Compound & Symmetry & Case & Theory & Result \\
\hline
monoclinic elemental tin (Sn) & C2/m & - & optB86b-vdW & DOS near E$_{F}$ (about ±0.2 eV) 0.075 states/eV per atom \\
tetragonal Mg-Y-Pt compound MgYPt$_{2}$ & P4/mmm & - & DFT-HSE06 & DOS near E$_{F}$ (about ±0.2 eV) 0.230 states/eV per atom; ⟨v$_{F}$⟩ 8.763 10⁵ m/s; arithmetic mean of the Voigt and Reuss shear moduli 45.33 GPa; Young's modulus E in the Hill approximation 120.9 GPa; elastic stiffness c11 162.7 GPa; elastic stiffness c12 108.8 GPa \\
InGaSe2 & R3m & on the lattice of InAlSe2 & DFT-r2SCAN & DOS near E$_{F}$ (about ±0.2 eV) 0.103 states/eV per atom \\
NiAs-type aluminium arsenide & - & - & DFT-PBEsol & DOS near E$_{F}$ (about ±0.2 eV) 0.214 states/eV per atom; ⟨v$_{F}$⟩ 6.399 10⁵ m/s \\
rhombohedral NbZrCN & R3m & - & DFT-HSE06 & DOS near E$_{F}$ (about ±0.2 eV) 0.268 states/eV per atom; ⟨v$_{F}$⟩ 7.916 10⁵ m/s \\
tetragonal Nb-Zr-Zn compound NbZr$_{2}$Zn$_{3}$ & P4/mmm & - & SOGGA & DOS near E$_{F}$ (about ±0.2 eV) 0.639 states/eV per atom \\
orthorhombic tantalum zirconium titanium nitride TaZrTi$_{2}$N$_{4}$ & Pmm2 & - & DFT-HSE06 & DOS near E$_{F}$ (about ±0.2 eV) 0.345 states/eV per atom \\
trigonal tin lead silicide Sn$_{3}$Pb$_{3}$Si$_{2}$ & P3m1 & -0.5% biaxial strain in the (0001) plane & DFT-r2SCAN & DOS near E$_{F}$ (about ±0.2 eV) 0.204 states/eV per atom; strain energy per atom 0.380 meV atom⁻¹; average in-plane stress (σ$_{xx}$ + σ$_{yy}$)/2 (tensile > 0) -0.382 GPa \\
cubic nickel tin phosphide NiSnP & F-43m & - & DFT (LDA) & DOS near E$_{F}$ (about ±0.2 eV) 0.630 states/eV per atom; ⟨v$_{F}$⟩ 5.291 10⁵ m/s \\
tetragonal dihafnium nitride (Hf$_{2}$N) & I4$_{1}$/amd & - & DFT (LDA) & DOS near E$_{F}$ (about ±0.2 eV) 0.427 states/eV per atom \\
trigonal GeSnS$_{3}$Te & P3m1 & -1.5% biaxial strain in the (0001) plane & rVV10 & DOS near E$_{F}$ (about ±0.2 eV) 0.559 states/eV per atom; average in-plane stress (σ$_{xx}$ + σ$_{yy}$)/2 (tensile > 0) -0.885 GPa \\
tetragonal Lu-Au compound LuAu$_{4}$ & I4/mmm & - & mBEEF & DOS near E$_{F}$ (about ±0.2 eV) 0.395 states/eV per atom \\